F-43m ZnSe(110) on I-42d CuGaSe2(110) was studied in r2SCAN+rVV10 with dielectric-dependent hybrid r2SCAN band edges, where its valence band offset (ZnSe relative to CuGaSe2) equals -1.02 eV. Measurements on the interface of ZnSe with CuGaSe2 find a valence band offset of 0.6 eV (in size, core-level XPS). Within r2SCAN+rVV10 with HSE06 band edges, the cubic SrMnO3 (100)/NaCl-type LuN (100) heterojunction is found to have a valence band offset (SrMnO3 relative to LuN) of -0.97 eV and a conduction band offset (SrMnO3 relative to LuN) of -0.09 eV. Within r2SCAN+rVV10 with HSE06 band edges, the tetragonal PdSe (001)/cubic LiCl (100) heterojunction is found to have a valence band offset (PdSe relative to LiCl) of 2.97 eV and a conduction band offset (PdSe relative to LiCl) of -4.02 eV. the monoclinic InGa3N4 (010) [wurtzite (11-20)]/monoclinic AlGa3N4 (010) [wurtzite (11-20)] heterojunction was studied in r2SCAN+rVV10 with HSE06 band edges, where its valence band offset (InGa3N4 relative to AlGa3N4) equals 0.45 eV and its conduction band offset (InGa3N4 relative to AlGa3N4) equals -1.10 eV.